First-principles data

transition-state theory on HSE06-D3(BJ)//r2SCAN+rVV10 gives RuO4 adsorbed on a full inhibitor layer of benzotriazole (bound by benzotriazole + OH* → C6H4N3* + H2O; 2.1 per nm²) on amorphous SiO2 with 4.1×10¹⁴ OH/cm² (1.45 nm² cell, gas at 10 Pa) (remark: not checked against measurements; one patch of a glass that a learned potential made; the slab has a lower form; with estimated vibrations) a lg θ_eq for molecular adsorption at 250 °C, with no reactions considered of -5.6.